First-principles data

We ran rev-vdW-DF2 on NiCl2 (space group Fm-3m) (remark: doubtful) and found that its electronic density of states near the Fermi level (within about 0.2 eV) is 0.788 states/eV per atom and its DOS spin polarization near E_F is -98.86 %.